DFT results

[DFT-LDA] LiRbTe in F-43m, cubic: theoretical band gap = 2.17 eV
[r2SCAN meta-GGA] Rb6Cl2IBr3 in C2, monoclinic: theoretical band gap = 4.69 eV